First-principles data

Sc₆CoGa₂ intermetallic in P6̄2m
functional: DFT (r2SCAN)
unscreened Drude plasma frequency ħω_p: 2.67 eV
smallest principal Drude plasma energy ħω_p: 1.64 eV
lowest plasmon frequency: 13.86 eV
absorptance averaged over the solar spectrum in the opaque limit: 48 %
visible light transmittance of a 10 nm film: 31 %
width of the hyperbolic region: 0.00 eV